First-principles data

## tetragonal Ba2AgGa4Ge3 (P-4m2)
v2-sregTM results
density of electronic states g(E) within roughly 0.4 eV on either side of the Fermi level: 0.354 states/eV per atom

## tetragonal CaCu6Si2 (P4/mmm)
DFT (r2SCAN) results
density of electronic states g(E) within roughly 0.4 eV on either side of the Fermi level: 0.276 states/eV per atom

## HfNi2B2 (I4/mmm)
r2SCAN+rVV10 results
density of electronic states g(E) within roughly 0.4 eV on either side of the Fermi level: 0.507 states/eV per atom

## trigonal Nb10Sn7 (P-31m)
vdW-DF3-opt2 results
density of electronic states g(E) within roughly 0.4 eV on either side of the Fermi level: 0.672 states/eV per atom

## orthorhombic Mg3RuPd2InGe2 (Amm2)
hybrid DFT (HSE06) results
density of electronic states g(E) within roughly 0.4 eV on either side of the Fermi level: 0.338 states/eV per atom
VRH shear modulus G: 37.75 GPa
isotropic Young's modulus in the Voigt–Reuss–Hill (VRH) scheme: 101.1 GPa
highest zone-center phonon frequency of the computed cell: 293.5 cm⁻¹
Poisson's ratio (Voigt–Reuss–Hill average): 0.339
longitudinal wave velocity of the polycrystalline aggregate: 4.669 km/s

## Ti2Nb2CN3 (C2/m), O substituting for N (next to 3 Nb and 3 Ti), 16.7% O
hybrid DFT (HSE06) results
density of electronic states g(E) within roughly 0.4 eV on either side of the Fermi level: 0.245 states/eV per atom

## rhombohedral Ca2Pd3Ga (R-3m), point defect V_Pd^{0}, supercell of 24 atoms
hybrid DFT (HSE06) results
density of electronic states g(E) within roughly 0.4 eV on either side of the Fermi level: 0.342 states/eV per atom

## tetragonal V3Mo2Pd (P4/mmm), point defect Vac_Pd^{0}, supercell of 24 atoms
MVS results
density of electronic states g(E) within roughly 0.4 eV on either side of the Fermi level: 0.913 states/eV per atom

## cubic TiMn2Sb (Fm-3m), point defect Bi_Sb, 1 in every 8 substituted
DFT (PBEsol) results
density of electronic states g(E) within roughly 0.4 eV on either side of the Fermi level: 0.822 states/eV per atom
degree of spin polarisation around E_F: -49.15 %
net μ_spin per cell: 7.446 Bohr magnetons
largest on-site spin moment: 0.627 Bohr magnetons

## CrMnRh4Al2 (P4/mmm)
DFT (r2SCAN) results
density of electronic states g(E) within roughly 0.4 eV on either side of the Fermi level: 0.420 states/eV per atom
degree of spin polarisation around E_F: 70.61 %
largest on-site spin moment: 3.940 Bohr magnetons

## cubic In3Te4 (P-43m), point defect Sn_In, 1 in every 12 substituted
DFT (r2SCAN) results
density of electronic states g(E) within roughly 0.4 eV on either side of the Fermi level: 0.430 states/eV per atom

## tetragonal MgMnSn (P4/nmm), point defect Cd_Mg, 1 in every 8 substituted
DFT (r2SCAN) results
density of electronic states g(E) within roughly 0.4 eV on either side of the Fermi level: 0.435 states/eV per atom
degree of spin polarisation around E_F: -29.80 %
net μ_spin per cell: 30.98 Bohr magnetons
largest on-site spin moment: 4.077 Bohr magnetons

## tetragonal CoNiCu3Al5 (P4mm), point defect V_Cu^{0} (site 1 of 3), supercell of 40 atoms
rMS-RPBEl results
density of electronic states g(E) within roughly 0.4 eV on either side of the Fermi level: 0.231 states/eV per atom
degree of spin polarisation around E_F: 8.88 %
net μ_spin per cell: 2.255 Bohr magnetons
largest on-site spin moment: 0.735 Bohr magnetons

## tetragonal CuO (P4_2/mmc), point defect Ge_O, 12.5% Ge-doped
hybrid DFT (HSE06) results
density of electronic states g(E) within roughly 0.4 eV on either side of the Fermi level: 0.360 states/eV per atom

## triclinic Hf2Ta5MoC6 (P1), point defect V_Ta^{0} (site 4 of 5), supercell of 28 atoms
r2SCAN+SOC results
density of electronic states g(E) within roughly 0.4 eV on either side of the Fermi level: 0.307 states/eV per atom

## HfZr5In6 (Immm)
DFT (r2SCAN) results
density of electronic states g(E) within roughly 0.4 eV on either side of the Fermi level: 0.599 states/eV per atom